Simulation summary

formula & space group & functional & electronic density of states near the Fermi level (within about 0.4 eV) [states/eV per atom] \\
\hline
InCu3O2 & Pccm & SOGGA11 & 0.203 \\